Crystal & System & Theory & Energy relative to the unstrained cell [meV/atom] & Mean in-plane stress, positive in tension [GPa] \\
\hline
Zr₂Y₂O₇ pyrochlore & ε_biax = -0.8% in the (001) plane & DFT (PBEsol) & 1.873 & -2.831 \\